{"formula": "Y5ScZn6", "sg": "Cmmm", "xc": "r2SCAN", "4d-projected electron count per Y site in the occupied bands": 2.6, "EF-referenced center of mass of the occupied Y 4d partial DOS [eV]": -1.76, "3d-projected electron count per Sc site in the occupied bands": 2.0, "EF-referenced center of mass of the occupied Sc 3d partial DOS [eV]": -1.42, "3d-projected electron count per Zn site in the occupied bands": 9.9, "EF-referenced center of mass of the occupied Zn 3d partial DOS [eV]": -7.20}
{"formula": "(H3O)4(SO4)2·9H2O", "sg": "Cm", "xc": "r2SCAN+rVV10", "1s-projected electron count per H site in the occupied bands": 0.4, "band center ε_1s − E_VBM of occupied H states [eV]": -7.06, "3p-projected electron count per S site in the occupied bands": 1.2, "band center ε_3p − E_VBM of occupied S states [eV]": -5.60, "2p-projected electron count per O site in the occupied bands": 5.0, "band center ε_2p − E_VBM of occupied O states [eV]": -3.38}
{"formula": "Hg4As2O7", "sg": "Pnma", "xc": "r2SCAN", "5d-projected electron count per Hg site in the occupied bands": 9.9, "band center ε_5d − E_VBM of occupied Hg states [eV]": -5.45, "4s-projected electron count per As site in the occupied bands": 0.5, "band center ε_4s − E_VBM of occupied As states [eV]": -9.32, "4p-projected electron count per As site in the occupied bands": 1.2, "band center ε_4p − E_VBM of occupied As states [eV]": -5.38}
{"formula": "TiSb", "sg": "P213", "xc": "r2SCAN", "3d-projected electron count per Ti site in the occupied bands": 3.1, "EF-referenced center of mass of the occupied Ti 3d partial DOS [eV]": -1.64, "5s-projected electron count per Sb site in the occupied bands": 1.6, "EF-referenced center of mass of the occupied Sb 5s partial DOS [eV]": -9.96, "5p-projected electron count per Sb site in the occupied bands": 3.6, "EF-referenced center of mass of the occupied Sb 5p partial DOS [eV]": -3.62}
{"formula": "Ac4NiRhBr2", "sg": "P2/m", "xc": "r2SCAN+rVV10", "6d-projected electron count per Ac site in the occupied bands": 2.0, "EF-referenced center of mass of the occupied Ac 6d partial DOS [eV]": -2.35, "5f-projected electron count per Ac site in the occupied bands": 0.3, "EF-referenced center of mass of the occupied Ac 5f partial DOS [eV]": -2.60, "3d-projected electron count per Ni site in the occupied bands": 8.8, "EF-referenced center of mass of the occupied Ni 3d partial DOS [eV]": -2.23}
{"formula": "CsYMgS3", "sg": "Cmcm", "xc": "r2SCAN+rVV10", "5p-projected electron count per Cs site in the occupied bands": 6.0, "band center ε_5p − E_VBM of occupied Cs states [eV]": -7.34, "4d-projected electron count per Y site in the occupied bands": 1.8, "3p-projected electron count per S site in the occupied bands": 5.1, "band center ε_3p − E_VBM of occupied S states [eV]": -1.39}
{"formula": "KNb4O5F", "sg": "P4/mmm", "xc": "r2SCAN", "2p-projected electron count per F site in the occupied bands": 5.6, "EF-referenced center of mass of the occupied F 2p partial DOS [eV]": -7.20}
{"formula": "Li3Pu2ZrS6", "sg": "C2/m", "xc": "r2SCAN", "6d-projected electron count per Pu site in the occupied bands": 2.0, "5f-projected electron count per Pu site in the occupied bands": 5.4, "EF-referenced center of mass of the occupied Pu 5f partial DOS [eV]": -1.00, "4d-projected electron count per Zr site in the occupied bands": 2.6, "3p-projected electron count per S site in the occupied bands": 4.7, "EF-referenced center of mass of the occupied S 3p partial DOS [eV]": -4.01}
{"formula": "Ba2RhNbO6", "sg": "Fm-3m", "xc": "r2SCAN", "5p-projected electron count per Ba site in the occupied bands": 5.9, "band center ε_5p − E_VBM of occupied Ba states [eV]": -11.44, "4d-projected electron count per Rh site in the occupied bands": 7.2, "band center ε_4d − E_VBM of occupied Rh states [eV]": -2.59, "4d-projected electron count per Nb site in the occupied bands": 2.7, "band center ε_4d − E_VBM of occupied Nb states [eV]": -4.73}
{"formula": "Ag2Au6In", "sg": "C2/m", "xc": "r2SCAN", "5p-projected electron count per In site in the occupied bands": 2.5, "EF-referenced center of mass of the occupied In 5p partial DOS [eV]": -4.06}
{"formula": "La4Ni2In5", "sg": "P2/m", "xc": "r2SCAN", "5s-projected electron count per In site in the occupied bands": 1.2, "EF-referenced center of mass of the occupied In 5s partial DOS [eV]": -5.33, "5p-projected electron count per In site in the occupied bands": 1.9, "EF-referenced center of mass of the occupied In 5p partial DOS [eV]": -2.00}
{"formula": "Sc2NiPtGa4", "sg": "Amm2", "xc": "r2SCAN", "4s-projected electron count per Ga site in the occupied bands": 1.1, "EF-referenced center of mass of the occupied Ga 4s partial DOS [eV]": -6.95, "4p-projected electron count per Ga site in the occupied bands": 2.4, "EF-referenced center of mass of the occupied Ga 4p partial DOS [eV]": -3.37}